Q: What does DFT-r2SCAN give for Zr6PtPd (100) (I4/mmm) (9.3 Å film)?
A: The surface energy is 1.66 J/m².

Q: What does DFT-r2SCAN give for Mn2ZnC (11-20) (R3m) (8.4 Å film) (remark: doubtful)?
A: The work function is 4.09 eV.

Task: estimate the DFT-HSE06 result for a neutral vacancy on the Ca sublattice (V_Ca) in Ca2Pd2Cu (Immm) (30-atom cell).
Answer: electronic DOS in a window of about ±0.4 eV centered on the Fermi energy 0.277 states/eV per atom

Task: estimate the DFT-HSE06 result for Ag3CuAl3 (110) (I4mm) (6.3 Å film).
Answer: theoretical energy gap 0.00 eV

Q: What does DFT-HSE06 give for Ca2Sc2Sb2P (100) (I4/mmm) (12.1 Å film) (remark: doubtful: it includes the strain energy of another functional's geometry)?
A: The surface energy is 0.62 J/m².

Q: What does DD-r²SCANH give for a neutral La-on-Sb antisite (La_Sb) in Na2LaSbTe4 (P2/m) (32-atom cell)?
A: The theoretical largest energy gap near the Fermi level is 2.022 eV and the theoretical gap between the highest occupied and lowest unoccupied levels is 2.022 eV.

Task: estimate the PET-MAD-S 1.6 (machine-learned potential) result for Ta3RhPt2 (P4/mmm).
Answer: bulk modulus 231 GPa

Task: estimate the rVV10 result for a H atom occupying a F lattice site (H_F) (site 3 of 3) in Ge2SnF8 (C2/m) (1 in 24).
Answer: substitution energy 3.36 eV

Q: What does DFT-HSE06 give for a Pb atom occupying a Tl lattice site (Pb_Tl) in Tl2ReCl6 (Fm-3m) (1 in 8) (remark: not the ground state; doubtful: it includes the strain energy of another functional's geometry)?
A: The substitution energy is 1.62 eV.

Q: What does DFT-r2SCAN give for a neutral Si vacancy (site 2 of 3) in PtCo7Si3Ge (Pm) (24-atom cell, from the pure elements)?
A: The defect formation enthalpy ΔHf is 2.29 eV.

Task: estimate the DFT (LDA) result for ZrMo2N3 (P6_3/mcm).
Answer: electronic DOS in a window of about ±0.4 eV centered on the Fermi energy 0.461 states/eV per atom

Task: estimate the DFT-r2SCAN result for a Pb atom occupying an As lattice site (Pb_As) in Cu3AsS4 (I-42m) (1 in 4).
Answer: substitution energy -0.16 eV

Q: What does DFT-r2SCAN give for In2SbSe (C2/m)?
A: The Debye temperature ΘD from the average sound velocity is 238.9 K.

Task: estimate the SevenNet-0 (machine-learned potential) result for Sc2SiGeO7 (P2_1).
Answer: volume 12.2 Å³ per atom

Q: What does DFT-HSE06 give for YbHO2 (P21/m)?
A: The volume is 10.3 Å³ per atom.

Q: What does DFT-HSE06 give for HgSb2S2Cl2 (C2/m) (remark: doubtful: it relaxed to a cell whose proportions differ from the given one's by over 8%)?
A: The average electron effective mass is 0.31 m_0.

Q: What does vdW-DF2 give for a neutral vacancy on the Cd sublattice (V_Cd) (site 3 of 3) in CdSnO2 (Pm) (24-atom cell, from the pure elements)?
A: The defect formation enthalpy ΔHf is 1.88 eV.

Q: What does DFT-HSE06 give for Sc substituting for Hf in HfCoSi (Pnma) (1 in 8) (remark: doubtful: it includes the strain energy of another functional's geometry)?
A: The substitution energy is 0.09 eV.

Q: What does DFT-r2SCAN give for CuInSnTe2Se2 (P1)?
A: The volume is 30.0 Å³ per atom.

Q: What does MACE-MPA-0 (machine-learned potential) give for a neutral Ni-on-Si antisite (Ni_Si) (site 2 of 2) in ordered Hf0.25Ti0.75NiSi (P-43m) (24-atom cell, from the pure elements)?
A: The defect formation enthalpy ΔHf is 2.28 eV.

Q: What does optPBE-vdW give for Ir2Co (C2/m)?
A: The electronic DOS in a window of about ±0.2 eV centered on the Fermi energy is 1.230 states/eV per atom, the spin polarization P close to the Fermi level is -2.39 % and the maximum local spin moment is 1.453 μ_B.

Q: What does DD-RSH-CAM give for an O atom occupying a F lattice site (O_F) (site 3 of 3) in SrGaF5 (C2/c) (1 in 20)?
A: The theoretical gap between the highest occupied and lowest unoccupied levels is 9.456 eV, the net magnetic moment of the simulation cell (spin only) is 1 μ_B and the maximum local spin moment is 0.857 μ_B.

Task: estimate the DFT-r2SCAN result for the (10-10) surface of Ti3Ni3GeSi2 (P-62m) (5.3 Å film).
Answer: electronic DOS in a window of about ±0.2 eV centered on the Fermi energy 1.029 states/eV per atom

Task: estimate the DFT-PBEsol result for the (110) surface of VNi8 (I4/mmm) (10.4 Å film).
Answer: electronic DOS in a window of about ±0.2 eV centered on the Fermi energy 1.238 states/eV per atom, spin polarization P close to the Fermi level -39.76 % and maximum local spin moment 0.369 μ_B

Task: estimate the DFT-PBEsol result for a (110) film of Hf3SiN (about 10 Å thick (on the ordered crystal's own axes), with Ti for the outermost Hf).
Answer: work function 3.63 eV

Task: estimate the r²SCAN+SOC result for VAu (010) (P2_1/m) (5.5 Å film).
Answer: work function 4.29 eV

In experiments on TiO2 (anatase, I41/amd), the mean surface energy is 0.74 J/m² (anhydrous surface).
Task: estimate the Buckingham (force field) result for anatase titanium(IV) oxide (101) (3.5 Å film).
Answer: surface energy 1.39 J/m²

Q: What does PBEsol+D3 give for Al2CO (aluminium monoxycarbide) (P-4m2)?
A: The theoretical largest energy gap near the Fermi level is 0.877 eV and the theoretical gap between the highest occupied and lowest unoccupied levels is 0.877 eV.

Task: estimate the PET-OMat-S+D3(BJ) (machine-learned potential) result for a Cd atom occupying a Bi lattice site (Cd_Bi) in BiGaO3 (Pcca) (1 in 8).
Answer: substitution energy 1.57 eV

Task: estimate the DFT-r2SCAN result for Ga3NPAs (Cm).
Answer: electronic DOS in a window of about ±0.4 eV centered on the Fermi energy 0.022 states/eV per atom

Q: What does DFT-HSE06 give for Pb6S5Te (C2/m)?
A: The theoretical minimum direct band gap is 0.878 eV.

Task: estimate the DFT-r2SCAN result for HfVGe (001) (P4/nmm) (14.4 Å film).
Answer: work function 2.80 eV